Simulation summary

surface reaction Rh(acac)(CO)* → Rh(acac)* + CO* at the Rh(100) surface, acac: acetylacetonate / RPBE//rev-vdW-DF2 (remark: this method puts whole depositions too far uphill) / energy change of the surface reaction, each species adsorbed on its own 0.18 eV
HCO* dissociation to CH* + O* over Si-precovered, Si-terminated Mo3Si(110) (17.7 adatoms/nm²), 1.35 nm² cell / rev-vdW-DF2 (remark: not checked against measurements; the surface itself rearranges; an adsorbed state may be short-lived; the search may have missed a lower arrangement of the layer) / energy change of the surface reaction, each species adsorbed on its own -1.80 eV
dissociation of adsorbed H2O into adsorbed OH and H on CO-precovered Ru(0001) (9.8 CO per nm²), 1.02 nm² cell / r2SCAN+rVV10//rev-vdW-DF2 (remark: not checked against measurements) / energy change of the surface reaction, each species adsorbed on its own -0.04 eV
reaction HI* → H* + I* on Ir(111) precovered with 1.9 (Cp) per nm², 1.61 nm² cell / rev-vdW-DF2 (remark: not checked against measurements; the layer rearranges into a lower form than its reference; the layer has a lower arrangement that the search missed) / energy change of the surface reaction, each species adsorbed on its own -1.85 eV
formation of NH2* and H* from NH3* on the Mo(321) slab with Cp preadsorbed at a surface density of 2.4 nm⁻², 1.67 nm² cell / optB88-vdW//rev-vdW-DF2 (remark: not checked against measurements; the layer rearranges into a lower form than its reference; the layer has a lower arrangement that the search missed) / energy change of the surface reaction, each species adsorbed on its own -1.40 eV
otherwise unpassivated Ge(001)-(2×1), reaction H* + H* → H2(g) (recombinative desorption) at facing atoms of two dimer rows (Ge-H and Ge-H), 2.56 nm² cell / rev-vdW-DF2//r2SCAN+rVV10 (remark: not checked against measurements) / overall reaction energy, products separated 0.48 eV / reaction energy ΔE before by-product desorption, products adsorbed 0.42 eV / desorption energy of the volatile product 0.06 eV
H-terminated Si(110) (one H per surface Si atom), etch step F(g) → F (on the site's neighbour Si), with the surface's Si-Si (the named bond) parted (the first reaction of F• near the Si-Si chain bond of (*Si)(*SiH)SiF2; once the site has reacted with 1 HF), 1.25 nm² cell / HSE06-D3(BJ)//r2SCAN+rVV10 with a CCSD(T) cluster correction (remark: not checked against measurements) / reaction energy ΔEr (product relative to isolated reactants) -2.95 eV
hydroxylated α-cristobalite SiO2(101) (single silanols, 4.9 OH/nm²), reaction Sn-O-H* + SiMe3(NMe2) → Sn-O-SiMe3* + HNMe2 (next cycle's ligand exchange; following O-H* + SnCl4 → O-SnCl3* + HCl and then O-SnCl3* + H2O → O-SnCl2(OH)* + HCl and then O-SnCl2(OH)* + H2O → O-SnCl(OH)2* + HCl and then O-SnCl(OH)2* + H2O → O-Sn(OH)3* + HCl; the grafted Sn is bonded to one O and one OH of the surface), 1.63 nm² cell / RPBE//r2SCAN+rVV10 (remark: not checked against measurements; the reference surface relaxed to a lower form; the starting fragment isn't quite the equation's) / net energy change from isolated reactants to isolated products -0.38 eV / pre-desorption reaction energy E_rxn (vs. separated reactants) -0.06 eV / energy of desorption of the volatile reaction product -0.32 eV
reaction Al(CH3)* → Al* + CH3* on Al/Cu-terminated θ-CuAl2(101) / optB88-vdW//rev-vdW-DF2 (remark: this method puts whole depositions too far uphill) / energy change of the surface reaction, each species adsorbed on its own 0.08 eV
uncovered (0001) surface of beta-phase Si3N4, etch step ClF3(g) → ClF (on 1 Si) + 2 F (each on 1 Si) (ClF3 breaking its Cl-F bond), 1.50 nm² cell / RPBE//r2SCAN+rVV10 (remark: not checked against measurements; the surface is metastable, as it has a lower form) / reaction energy ΔEr (product relative to isolated reactants) -7.06 eV
the reaction SiH2I2* → SiH2I* + I* on Mo/Si-terminated tetragonal MoSi2(110) / optB88-vdW//rev-vdW-DF2 (remark: not checked against measurements) / energy change of the surface reaction, each species adsorbed on its own -0.14 eV
cyclo[C(CH3)(SiCl)CHCHCHCH]* + * → cyclo[C(CH3)(Si)CHCHCHCH]* + Cl* on Si-terminated ZrSi2(021), Miller indices referred to axes with c < a < b / r2SCAN+rVV10//rev-vdW-DF2 (remark: not checked against measurements) / energy change of the surface reaction, each species adsorbed on its own -0.99 eV
As2Se3 with an amorphous structure, reaction Se-Se + H2 → Se-H + H-Se of one molecule with one Se-Se bond, lowest found in a search over such bonds / r2SCAN on r2SCAN+rVV10 geometries (remark: the same calculation in r2SCAN+rVV10 missed its lab check on reaction energies; a learned potential made the glass) / ΔE_rxn (vs. free molecule + empty glass, negative = favourable) 0.10 eV